1. Al2 C1 O1 in R-3m: r²SCAN atomic volume 9.9 Å³ per atom